monoclinic ZrO2 (P21/c), Zr-site Si adjacent to Zr-site La (SiZr–LaZr), charge 0, spin 1/2, about C1 symmetry, nucleus: Zr with 7 O at 2.06 to 2.28 Å, 2.19 Å from the atom with the most spin by HSE (remark: a lower, rearranged state exists; the isotropic part is numerically unsure by about 3 MHz; the isotropic part lacks core polarization) → ⁹¹Zr isotropic hyperfine coupling constant 7.04 MHz
ZrHfO4 (Pc), interstitial H atom adjacent to Zr-site Al (H_i–Al_Zr), polar orthorhombic phase, Hf and Zr in alternate (001) planes, charge -1, spin 1/2, about C1 symmetry, nucleus: Zr with 7 O at 2.06 to 2.28 Å, 3.47 Å from the atom with the most spin by DD-PBE0 on HSE06 geometries (remark: hardly checked against measurements for such a metal; this charge is never the stable one; much of the isotropic part may be the PAW potential's error; the isotropic part is numerically unsure by about 3 MHz; the orbital term is left out, and may be large; the isotropic part lacks core polarization) → ⁹¹Zr isotropic hyperfine coupling constant 12.6 MHz